* freestanding (100) film of orthorhombic TiO₂ (brookite, space group Pbca) with a thickness of 2 cation layers, indexed with a = 9.2 Å, b = 5.4 Å, c = 5.1 Å, no adsorbates: r²SCAN+rVV10 (remark: not checked against measurements; the film left that phase as it relaxed, and what it became depends on the search; these methods wrongly put other TiO2 phases below rutile) energy relative to the bulk rutile (P42/mnm) phase 856.2 meV per cation